Calculated properties

hexagonal Mn₃Ge in P6₃/mmc, +2.4% biaxial strain in the (0001) plane by PET-OMat-S (machine-learned potential) -> volume per atom 12.4 Å3/atom
trigonal Cr₂HfSiC₄ in P3m1 by AM05 -> volume per atom 11.3 Å3/atom
tetragonal Pd₂VCd in P4/mmm by PET-OMAD-S (machine-learned potential) -> volume per atom 15.1 Å3/atom
Ti4Bi2Sb5As in Amm2 by PBEsol -> volume per atom 21.0 Å3/atom
zincblende Si₀.₅Ge₀.₅, +2% biaxial strain in the (110) plane by AM05 -> volume per atom 22.4 Å3/atom
tetragonal MgGeBi₂ in I4̄2d by PBEsol -> volume per atom 34.0 Å3/atom
InGa3Al2P6 in Cm by r²SCAN+SOC -> volume per atom 21.2 Å3/atom
rhombohedral Cd₃BeSeTe₃ in R3m by SevenNet-0 (machine-learned potential) -> volume per atom 31.2 Å3/atom